Computed values

According to DFT-r2SCAN, Ag2AuF (#160) (remark: +0.09 eV on another face) has a r2SCAN adsorption energy difference (H2O minus NH3) of 0.58 eV.
At the DFT-r2SCAN level, BCuIr2 (#63) (slab: large) (remark: +0.69 eV on another face) shows a r2SCAN adsorption energy difference (H2O minus NH3) of 0.25 eV.